First-principles data

(C10H10N2)(C4O4) [P-1] / r2SCAN+rVV10 / mean atoms-in-molecules (AIM) charge on C 0.38 e / mean atoms-in-molecules (AIM) charge on H 0.24 e / mean atoms-in-molecules (AIM) charge on O -1.25 e / mean atoms-in-molecules (AIM) charge on N -1.38 e
SrCa<sub>2</sub> [I4/mmm, No. 139] / DFT-r2SCAN / interstitial electron count per f.u. 0.07
Ag<sub>2</sub>HgSiTeS<sub>3</sub> [Cm, No. 8] / r2SCAN+rVV10 / bulk modulus B 50 GPa
LuFe<sub>4</sub>Cm<sub>3</sub>O<sub>12</sub> [Pm, No. 6] / r2SCAN+U / volume per atom 11.6 Å³ per atom
BaAgF<sub>5</sub> [C2/c, No. 15] / DFT-HSE06 / theoretical bandgap energy 2.08 eV
La<sub>6</sub>ScZn<sub>2</sub> [C2/m, No. 12] / DFT-r2SCAN / log-log slope of magnetic moment versus volume 5.95 / bulk modulus B 33.3 GPa
Ca<sub>2</sub>SnSbO<sub>6</sub> [P2<sub>1</sub>/m, No. 11] / DFT-r2SCAN / electronic density of states N(E<sub>F</sub>) with SO coupling 0.09 per eV per atom
TiS<sub>2</sub> [R-3m, No. 166] / r2SCAN+rVV10 / formation energy relative to the convex hull 5 meV atom⁻¹ / cohesive energy 5.20 eV atom⁻¹ / density 3.16 g/cm^3; vs experimental value: TiS2 (P-3m1): cohesive energy 4.94 eV per atom (heats of formation), density 3.28 g/cm³